Computed values

## bixbyite In₂O₃ (Ia3̄, No. 206), N–Ga defect pair (N_O–Ga_In), charge -1, on the In site with 6 O at 2.18 Å, atom: In with 1 N at 2.16 Å and 5 O at 2.16 to 2.29 Å, 2.2 Å from the defect
r²SCAN results
Bader charge of In (ground state): 1.86 e
change in the Bader charge of In (from the perfect crystal): -0.08 e

## bare amorphous InGaZnO4, surface In atom (bonded to 4 O, and to O of the adsorbate; 1.1 Å below the adsorbate-free surface's top heavy atom) beside reacted acetic acid (split into C2H3O2 (on In and Zn) and H (on O)), coverage 0.86 per nm²
r2SCAN on r2SCAN+rVV10 geometries results
remark: one small patch, and a learned potential made the glass; other products may be lower
Bader charge of In (ground state): 1.92 e
Bader charge of In (with the core hole, counting its charge): 2.37 e